[r2SCAN+rVV10] C24H16Cd2N18 [P-1, no. 2]: H 1s orbital occupancy per atom = 0.7, centre of gravity of the occupied H 1s states with respect to the top of the valence band = -6.41 eV
[r2SCAN+U+rVV10] MnSn2O2Br2 [C2/m, no. 12]: O 2p orbital occupancy per atom = 5.0, centre of gravity of the occupied O 2p states with respect to the top of the valence band = -3.92 eV, Br 4p orbital occupancy per atom = 5.5, centre of gravity of the occupied Br 4p states with respect to the top of the valence band = -2.82 eV
[r2SCAN+rVV10] La2YZrO [P4/mmm]: Zr 4d orbital occupancy per atom = 2.8, normalized first moment of the occupied Zr 4d projected density of states about EF = -0.92 eV, O 2p orbital occupancy per atom = 4.8, normalized first moment of the occupied O 2p projected density of states about EF = -5.25 eV
[r²SCAN] La2Zn15Ga2 [R-3m, no. 166]: Ga 4s orbital occupancy per atom = 1.4, normalized first moment of the occupied Ga 4s projected density of states about EF = -6.83 eV, Ga 4p orbital occupancy per atom = 3.1, normalized first moment of the occupied Ga 4p projected density of states about EF = -3.90 eV
[r²SCAN] Cs5Hg19 [I4/m]: Cs 5p orbital occupancy per atom = 6.0, normalized first moment of the occupied Cs 5p projected density of states about EF = -10.17 eV, Hg 5d orbital occupancy per atom = 10, normalized first moment of the occupied Hg 5d projected density of states about EF = -7.51 eV
[r2SCAN+rVV10] C14H18Ag2I4N2 [P-1, no. 2]: Ag 4d orbital occupancy per atom = 10, centre of gravity of the occupied Ag 4d states with respect to the top of the valence band = -2.52 eV, C 2p orbital occupancy per atom = 2.7, centre of gravity of the occupied C 2p states with respect to the top of the valence band = -6.01 eV, N 2p orbital occupancy per atom = 2.5, centre of gravity of the occupied N 2p states with respect to the top of the valence band = -6.89 eV
[r2SCAN+rVV10] C9H11ClCu2O10 [Cmcm]: Cu 3d orbital occupancy per atom = 9.2, centre of gravity of the occupied Cu 3d states with respect to the top of the valence band = -1.96 eV, H 1s orbital occupancy per atom = 0.4, centre of gravity of the occupied H 1s states with respect to the top of the valence band = -7.03 eV, C 2p orbital occupancy per atom = 2.5, centre of gravity of the occupied C 2p states with respect to the top of the valence band = -5.08 eV
[r2SCAN+rVV10] Sr4SCl6 [P4_2/nmc, no. 137]: S 3p orbital occupancy per atom = 5.5, centre of gravity of the occupied S 3p states with respect to the top of the valence band = -0.07 eV, Cl 3p orbital occupancy per atom = 5.8, centre of gravity of the occupied Cl 3p states with respect to the top of the valence band = -2.32 eV